Computed values

* ordered Sn0.5Ge0.5O2 [P21/c], (010) face, 9.4 Å thick layer: HSE06@PBE electron affinity 6.3 eV
* ordered Hf0.75Zr0.25N [C2/m], (010) face, 4.8 Å thick layer: r2SCAN mean distance to the nearest neighbour 2.182 Å, distance between the film's outermost nuclei 3.092 Å, shortest distance between two atoms 2.149 Å